DFT results

With DFT (r2SCAN), we obtain for LaPd5 intermetallic (#191) (remark: metallic, and in good metals electrons carry most of the heat) an electronic part of the thermal conductivity at 300 K derived from the electrical resistivity via the W–F law of 15 W/m·K, a K/μ of 3.01, a longitudinal acoustic velocity of 4.47 km s⁻¹, a transverse elastic wave velocity vt of 2.15 km s⁻¹, a mean sound speed of 2.41 km s⁻¹, a TD of 272 K and a minimum phonon thermal conductivity of 0.70 W/m·K.